| compound | symmetry | functional | per-atom electron population of the occupied Ge(4s) states | normalized first moment of the occupied Ge 4s projected density of states about EF [eV] | per-atom electron population of the occupied Ge(4p) states | normalized first moment of the occupied Ge 4p projected density of states about EF [eV] |
|---|---|---|---|---|---|---|
| LaMgPdGe2 | I-4m2 | DFT (r2SCAN) | 1.4 | -8.90 | 3.2 | -2.84 |